Simulation summary

Compound	Symmetry	System	Method	Volume per atom [Å³/atom]
Au2InPd7Sn2	Cm	under 20 GPa pressure	r2SCAN	15.1
BeSe	P63/mmc	-	GFN1-xTB (tight binding)	15.1